Crystal, Symmetry, System, Method, Maximum power factor divided by relaxation time at 300 K [×10¹⁰ W/(m K² s)], Maximum power factor divided by relaxation time at 600 K [×10¹⁰ W/(m K² s)], Maximum power factor divided by relaxation time at 900 K [×10¹⁰ W/(m K² s)]
strontium orthoarsenate (Sr3(AsO4)2), "R-3m, rhombohedral", p-type carriers, r2SCAN + spin-orbit coupling, 16, 26, 28